DFT results

| crystal | system | method | remark | initial-state As 3d binding-energy shift from the perfect crystal (mean over 4 atoms 2.6 Å from the defect's centre) [eV] |
|---|---|---|---|---|
| ZB GaAs | Hg(Ga) center, q = -1 | DFT-r2SCAN | such values missed their lab check; one k-point can split like atoms by about 0.3 eV | -0.52 |